At the MACE-MPA-0 (machine-learned potential) level, a Zr_Al (q = 0) center (next to 8 Al, 2 W and 2 Zr) in ZrWAl6 (C2/m) (24-atom supercell at +1% (001) epitaxial strain ({101} in tetragonal indexing), pure-element chemical potentials) shows an E_form of 0.81 eV.
According to Buckingham (force field), the titania (0 1 0) surface (Pnma) (5.5 Å thick layer) has a surface formation energy of 0.71 J/m2. In the lab, TiO2 (rutile, P42/mnm) shows a mean surface energy of 2.2 J/m² (surface enthalpy).
At the r2SCAN meta-GGA level, D03 Fe3Ni (remark: doubtful: the cell and its end members may not have kept one structure) shows an enthalpy of mixing ΔH_mix with respect to pure Im-3m iron and Im-3m nickel of -60.74 meV atom⁻¹.
According to DFT (PBEsol), the zinc-blende Sn0.5Ge0.5 (1 1 0) surface (hydrogen-terminated film, 6.5 Å thick) has an electron affinity (EA) of 3.68 eV.
According to vdW-DF-cx, the MoSnSi (0001) surface (P3212) (11.7 Å thick layer) (remark: doubtful: it includes the strain energy of another functional's geometry) has a surface formation energy of 1.55 J/m2.
According to DFT (PBEsol), a thin (110)-oriented layer of LiIrGa2 (≈8-Å-thick layer) has a density of states N(E) averaged over approximately E_F ± 0.2 eV of 0.400 states/eV per atom.
At the DFT (PBE) level, ordered Cd0.5Zn0.5Sn0.5Ge0.5O3 (R3) shows a calculated band gap E_g of 1.29 eV.
According to DFT (PBEsol), the (10-10) surface of ScHf5 (P-62m) (4.8 Å film) has a workfunction of 3.48 eV.
According to HSE06@PBE, a freestanding sheet of AgP2SbSe6 (C2) (2 ML) has an ionization energy of 5.73 eV.
According to PBEsol+D3(BJ), B3 zinc(II) oxide has a calculated smallest valence-to-conduction band gap at the same k-point of 0.522 eV. In the lab, it shows a band gap of 3.27 eV (zinc blende).
According to r2SCAN meta-GGA, a V_Mn (q = 0) center in galaxite (manganese aluminum oxide) (28-atom host supercell, chemical potentials taken from the elemental phases) (remark: doubtful) has an E_form of 5.51 eV.
According to PET-MAD-S 1.6 (machine-learned potential), ordered CdTe0.5S0.5 (P-4m2) has a highest Gamma-point phonon wavenumber of the calculated cell of 247.2 1/cm and a ΔH_mix relative to CdTe (F-43m) and CdS (F-43m) of 38.59 meV atom⁻¹.
According to HSE06 hybrid DFT, sodium hexafluoroarsenate (Fm-3m) has a calculated band gap E_g of 7.58 eV.
According to r2SCAN meta-GGA, a (110) film of AlAs (about 14 Å thick) has an a-axis length of 4.019 angstrom, a b-axis length of 5.683 angstrom, a nearest-neighbor distance averaged over all atoms of 2.443 angstrom and a thickness between the outermost atoms of 12.48 angstrom.
According to HSE06@PBE, the t-zirconium oxide (1 0 0) surface (9.0 Å thick layer) has a calculated band gap E_g of 4.88 eV. When bulk ZrO2 (tetragonal, P42/nmc) is measured, the band gap is 5.8 eV.
At the DFT (PBEsol) level, ordered ScAs0.75P0.25 (Pm-3m) shows a formation energy per atom of -1.45 eV atom⁻¹.
At the DFT-LDA level, ordered YSc0.5In0.5N2 (R3m) shows a calculated smallest valence-to-conduction band gap at the same k-point of 1.402 eV.
According to DFT (PBEsol), P substituting for S (8-fold site) in RbCu4S3 (P4/mmm) (1 in 12) has a density of states N(E) averaged over approximately E_F ± 0.4 eV of 0.410 states/eV per atom.
According to DFT (PBE), the CaYAsS (1 1 0) surface (P4/mmm) (11.4 Å thick layer) (remark: doubtful: it includes the strain energy of another functional's geometry) has a surface formation energy of 0.54 J/m2.
According to r²SCAN+D4, a neutral Ag vacancy in Ag (Fm-3m) (27-atom cell, from the pure elements) (remark: doubtful: it includes the strain energy of another functional's geometry) has an E_form of 1.22 eV. When Ag (Fm-3m) is measured, the vacancy formation energy is 1.09 eV (length and x-ray expansion).
At the r²SCAN+D3(BJ) level, the InGaS3 (11-20) surface (R3c) (12.7 Å thick layer) (remark: doubtful: the cells may differ in a second way, such as a distortion that only some of them made, so their differences needn't come from the stated change) shows an electron affinity (EA) of 5.04 eV.
At the r2SCAN meta-GGA level, the PdNiGe (1 0 0) surface (Pmn21) (3.9 Å thick layer) shows a calculated band gap E_g of 0.00 eV.
At the PET-OMat-S (machine-learned potential) level, a V_Se (q = 0) center in hexagonal zinc(II) selenide (36-atom supercell at +2% equibiaxial strain parallel to (0001), Se-rich growth conditions) shows an E_form of 3.40 eV.
According to DFT (PBEsol), vanadium mononitride (P63mc) has a density of states N(E) averaged over approximately E_F ± 0.2 eV of 0.459 states/eV per atom and a mean Fermi velocity ⟨v_F⟩ of 2.270 10⁵ m/s.